r²SCAN+D3(BJ) predicts that Zr2SnPtS8 (C2/m) has a hole eff. mass (directional harmonic avg.) of 0.721 m₀.

rev-vdW-DF2 gives Mo4S3Te2Se3 (Pm) a hole eff. mass (directional harmonic avg.) of 1.176 m₀ and a mixing energy relative to Mo4S3Te5 and Mo4S3Se5 in the Pm structure of 5.491 meV atom⁻¹.

PBE predicts that KAgIn2Se4 (I-4) (remark: doubtful) has a hole eff. mass (directional harmonic avg.) of 2.879 m₀.

r2SCAN gives ordered Mg0.2Zn0.8O (Imm2) (remark: doubtful) a hole eff. mass (directional harmonic avg.) of 0.708 m₀.

PBE predicts that B4P3N (P-43m) has a hole eff. mass (directional harmonic avg.) of 0.280 m₀, a Hill shear modulus of 182.2 GPa, a VRH Young's modulus of 411.9 GPa, a maximum zone-centre phonon frequency ω_max of the modelled cell of 862.3 1/cm and a mixing energy relative to BN and BP in the F-43m structure of 344.1 meV atom⁻¹.

LDA+U predicts that xenotime-type lutetium arsenate (remark: doubtful) has a hole eff. mass (directional harmonic avg.) of 3.372 m₀.

r2SCAN gives Cs2SiCl5F (I4mm) (remark: doubtful) a hole eff. mass (directional harmonic avg.) of 2.112 m₀.

LDA+U predicts that H2CuSO5 (P-1) has a hole eff. mass (directional harmonic avg.) of 2.140 m₀ and a largest on-site spin moment of 0.706 Bohr magnetons.

r²SCAN+D3(BJ) gives ordered In0.25Ga0.75Se (P21/m) a hole eff. mass (directional harmonic avg.) of 0.295 m₀.

r2SCAN predicts that Ba3SrZr2O8 (Amm2) (remark: doubtful) has a hole eff. mass (directional harmonic avg.) of 1.861 m₀.

rSCAN gives a free-standing 2D crystal of gallium telluride (R3m) (2 layers) a hole eff. mass (directional harmonic avg.) of 1.563 m₀.

rev-vdW-DF2 gives Ba4Hf3ZrS12 (P-1) (remark: doubtful) a hole eff. mass (directional harmonic avg.) of 3.437 m₀.

PBEsol+D3(BJ) gives ordered HfS1.5Se0.5 (Cm) a hole eff. mass (directional harmonic avg.) of 0.443 m₀, a Hill shear modulus of 34.83 GPa, a VRH Young's modulus of 83.77 GPa and an isotropic Poisson ratio (VRH) of 0.202.

WC predicts that Cd2Al3CrS8 (R-3m) has a hole eff. mass (directional harmonic avg.) of 1.207 m₀ and a largest on-site spin moment of 2.856 Bohr magnetons.

PBE+D3(BJ) predicts that a free-standing 2D crystal of 4H-lead(II) iodide (P63mc) (1 layer) has a hole eff. mass (directional harmonic avg.) of 1.160 m₀.

rVV10 gives a sheet of MnSb2F12 (P-1) (2 layers) (remark: doubtful) a hole eff. mass (directional harmonic avg.) of 3.010 m₀.